Within PET-OMat-S (machine-learned potential), the point defect Ag_Rh in CRh₂RuY (Cmmm, No. 65) (1 of 12 replaced) is found to have a ΔE_sub of 1.6 eV.

Within r2SCAN, the point defect Sb_Bi in Bi₃Zr₄ (I-43d, No. 220) (1 of 12 replaced) is found to have a ΔE_sub of -0.9 eV.

Within PET-MAD-S 1.6 (machine-learned potential), the point defect Sn_Ge (8-fold site) in Ge₉Pd₂₅ (P-3, No. 147) (1 of 9 replaced) is found to have a ΔE_sub of 0.2 eV.

The point defect As_N (site 3 of 5) in Ga₅InN₅Sb (P3m1, No. 156) (1 of 15 replaced) was studied in r2SCAN+SOC, where its ΔE_sub equals 1.3 eV.

Within r2SCAN, the point defect Br_Cl in ClF₂K (R-3m, No. 166) (1 of 8 replaced) is found to have a ΔE_sub of -0.4 eV.

In substituting for Re in Nb2WReSe8 (Pmm2) (1 in 4) was studied in HSE06+D3(BJ) (remark: doubtful: the cell isn't fully relaxed), where its ΔE_sub equals 0.5 eV.

Within r2SCAN+SOC, the point defect In_Ge (site 8 of 9) in ordered Ge₀.₅₆₂₅Si₀.₄₃₇₅ (Cm, No. 8) (1 of 18 replaced) (remark: doubtful: it includes the strain energy of another functional's geometry) is found to have a ΔE_sub of 0.8 eV.

The point defect Pb_Sn in NiSn₂Y₆ (P-62m, No. 189) (1 of 6 replaced) was studied in r2SCAN+SOC, where its ΔE_sub equals 0.2 eV.